Computed values

1. C_P-doped InAlP<sub>2</sub> (P-4m2) at 1.56% site fraction, 3.4×10²⁰ C/cm³, ordered alloy, periodic array of neutral dopants, at the undoped r2SCAN lattice, no spin-orbit coupling: LAK on r2SCAN geometries (remark: the same calculation in HSE06 missed its lab check) optical effective mass of the holes 0.650 m_e, unscreened plasma energy 0.850 eV
2. Cd-substituted InAlP<sub>2</sub> (P-4m2, 6.25% of Al atoms replaced, dopant density 6.8×10²⁰ cm⁻³), ordered alloy, periodic array of neutral dopants, at the undoped r2SCAN lattice, no spin-orbit coupling: LAK on r2SCAN geometries (remark: the same calculation in HSE06 missed its lab check; the mass is rough, as the band is strongly mixed) optical effective mass of the holes 0.773 m_e, unscreened plasma energy 1.10 eV
3. bulk BAs (F-43m) in which 1.56% of the arsenic sites are occupied by silicon (impurity density 5.7×10²⁰ cm⁻³), periodic array of neutral dopants, at the undoped r2SCAN lattice, no spin-orbit coupling: HSE06 on r2SCAN geometries (remark: this method missed its lab check) optical effective mass of the holes 0.338 m_e, unscreened plasma energy 1.53 eV
4. In-doped Si (Fd-3m, 3.9×10²⁰ cm⁻³, 0.781 at.% substitutional In), periodic array of neutral dopants, at the undoped r2SCAN lattice, no spin-orbit coupling: HSE06 on r2SCAN geometries (remark: this method missed its lab check; the mass is rough, as the band is strongly mixed) optical effective mass of the holes 0.394 m_e, unscreened plasma energy 1.16 eV